First-principles data

tetragonal Cr2 Fe5 in #139, (001) surface plane, film thickness 9.6 Å by PBEsol+DMFT → theoretical VBM–CBM gap 0.00 eV
tetragonal ordered Ba1.5Ca0.5Mg in #123, neutral Ba vacancy (8-fold site), supercell of 24 atoms by PBEsol → N(E) within ~0.4 eV of EF 1.226 states/eV per atom